DFT results

Formula & Symmetry & System & Method & Remark & Result & lab value \\
\hline
Pb$_8$Sn$_2$S$_5$Se$_5$ & P$\bar{1}$ & neutral S-on-Se antisite defect (site 1 of 3), 40 atoms per supercell & DFT (PBEsol) & - & mean outward shift of the defect site's first shell of neighbours -0.055 Å; largest shift of a host atom 0.059 Å & - \\
Tl$_2$MnSnCl$_6$ & R$\bar{3}$ & - & r²SCAN+rVV10 & not the ground state & largest spin moment on one atom 4.536 μB & - \\
W & Pm$\bar{3}$n & Al on a lattice site (12-fold site), substituted fraction x = 1/32 & hybrid DFT (HSE06) & - & density of states within about 0.4 eV of the Fermi level 0.351 states/eV per atom & - \\
SrCa$_2$Ga$_2$ & P4/mbm & K at the Sr position, substituted fraction x = 1/6 & DFT (r2SCAN) & - & lattice constant a 8.328 Å; lattice constant c 4.349 Å; mean distance from the doped site to its 4 nearest neighbours 3.442 Å; change in volume per atom 0.252 % & - \\
4Hb-TaS$_2$ & P6$_3$/mmc & Sb at the S position (site 1 of 2), substituted fraction x = 1/24 & r²SCAN+D3(BJ) & - & substitution energy 2.39 eV & - \\
HfTi$_2$C$_3$ & I4/mmm & - & DFT (PBEsol) & - & lowest optical phonon at the zone centre (negative if imaginary) 180.2 cm⁻¹ & - \\
Mn4FePtNi4 & P4/m & - & DFT (PBEsol) & - & elastic constant C13 143.1 GPa; elastic constant C33 234.9 GPa; elastic constant C44 101.0 GPa; largest spin moment on one atom 3.455 μB; Poisson's ratio (Hill average) 0.341; longitudinal speed of sound in a polycrystal 5.162 km/s & - \\
Li2O & Fm-3m & (311) surface, 18.0 Å film & hybrid DFT (HSE06) & - & calculated band gap 3.96 eV & bulk Li2O (Fm-3m): band gap = 8.0 eV (single crystal) \\
Hg$_3$ZrS$_2$Cl$_6$ & P2$_1$/c & Au at the Hg position (site 1 of 2), substituted fraction x = 1/6 & DFT (r2SCAN) & doubtful & net spin moment of the cell 1 μB; largest spin moment on one atom 0.385 μB & - \\
Cd$_4$S$_3$Te & Cm & - & hybrid DFT (HSE06) & - & energy of formation -0.70 eV/atom & - \\
La$_2$Pt$_8$Cu$_2$AlGa$_3$ & Pm & - & DFT (r2SCAN) & - & volume 17.4 Å³/atom & - \\
InSbO$_3$ & R$\bar{3}$ & two-dimensional crystal, number of layers: 3 & PBEsol+D3 & - & ionization energy 5.35 eV & - \\